r2SCAN+rVV10 predicts that the reaction P-O + HBr → P-Br + H-O of one molecule with one P-O bond in borophosphosilicate glass with three B and two P to 14 Si (modelled as Si28B6P4O75) (at one 1.56 Å bond picked as typical, with the attacked P bonded to 4 O, and the leaving O to 1 P and 1 Si at an angle of 143° to the bond, with the molecule beside it, before it reacts) (remark: the glass is a bond-switching model) has a QTAIM charge of the attacked P center of 3.77 e, an AIM charge on the departing oxygen atom of -1.61 e, an AIM charge on the bromine atom from the reactant molecule of -0.20 e and a QTAIM charge of the transferred H atom of 0.22 e.
r2SCAN+rVV10 gives the reaction P=O + H2 → P(H)-OH of one molecule with one P=O bond in phosphosilicate glass (PSG) with P:Si = 1:8 (Si32P4O74 model) (at one 1.45 Å bond picked as typical, with the attacked P bonded to O at 1.45, O at 1.57, O at 1.58 and O at 1.58 Å, and the double bond's O to 1 P, in the product) (remark: the glass is a bond-switching model) a QTAIM charge of the attacked P center of 3.56 e, a Bader charge on the O atom of the double bond of -1.39 e, a Bader charge on the attacking H atom of the molecule of -0.54 e and a QTAIM charge of the transferred H atom of 0.65 e.